First-principles data

According to HSE06, Ga-site In neighboring Ga-site Mg (In$_{\mathrm{Ga}}$–Mg$_{\mathrm{Ga}}$) in GaN (gallium nitride) (charge 0, spin 1/2, about C1 symmetry, nucleus: Ga with 4 N at 1.91 to 1.96 Å, 1.91 Å from the atom with the most spin, the 2nd highest in isotropic coupling's size of 3 such) (remark: may not be the lowest state of this charge; the cell is far too small for this state; sensitive to the k-mesh) has a ⁶⁹Ga quadrupole coupling constant of -12.4 MHz, a η of 0.10, a N↑ − N↓ in the atom's Voronoi cell of -0.003 electrons, a spin-up minus spin-down s occupation in the atom's PAW sphere of -0.002 electrons, a l = 1 component of the spin population in the atom's PAW sphere of -0.003 electrons and an atomic d spin population ρ$_d$ (PAW sphere) of 0.003 electrons.
At the DD-PBE0 on HSE06 geometries level, Ga-site Os (Os$_{\mathrm{Ga}}$) in β-gallium oxide (charge +1, spin 1, on the Ga site with 6 O at a mean 2.00 Å, about Cs symmetry, nucleus: Ga with 4 O at 1.82 to 1.88 Å, 3.38 Å from the atom with the most spin, mean of 2 alike) (remark: the sign means little, as η is near 1) shows a ⁶⁹Ga quadrupole coupling constant of -22.7 MHz.